| crystal | system | method | remark | NQCC C_Q for ¹⁷O [MHz] | asymmetry parameter of the nuclear quadrupole interaction |
|---|---|---|---|---|---|
| amorphous-phase InGaZnO4 | O atom (bonded to 2 In and 2 Zn at 1.95 to 2.24 Å), melt-quench model no. 3, without defects | r2SCAN | such values missed their lab check; a learned potential made the glass | 2.04 | 0.58 |